| compound | case | theory | remark | result |
|---|---|---|---|---|
| H-passivated 4H-SiC(0001) | reaction Al(CH3)3(g) + H* → Al(CH3)2* + CH4(g) (exchange with a surface group; the two bonds swap partners) at a surface Si atom, 0.98 nm² surface cell | RPBE//r2SCAN+rVV10 | not checked against measurements | activation barrier (from the adsorbed state) 1.82 eV; transition-state energy (relative to the separated reactants) 2.03 eV; reverse barrier (from the adsorbed products) 1.83 eV; overall barrier (largest rise from any state to a later one, desorption included) 2.03 eV |
| tetragonal (P42/nmc) HfO2 with La on 12.5% of the cation sites and compensating vacancies on 3.12% of the O sites, with the dopants clustered on neighbouring sites | no external stress, supercell composition Hf28La4O62 | r2SCAN+rVV10 | not checked against measurements; the tetragonal cell is distorted, and is tetragonal only on average | mean optical permittivity 4.66 |